First-principles data

Q: What does HSE06+SOC give for p-type conduction in bismuth metasilicate (space group C2/c, monoclinic)?
A: The S at carrier concentration 1e+21 cm⁻³ and T = 300 K is 171 μV/K.